Computed values

CIN (space group Pmmn) / r²SCAN+D3(BJ) / electron effective mass m* 1.12 m0
Cr3Sn (space group Pm-3n) / BEEF-vdW / formation energy per atom 0.29 eV/atom